Calculations on orthorhombic SnSrS2 (Pmc21) with DFT-PBEsol yield a θ_D from the mean sound velocity of 240.0 K.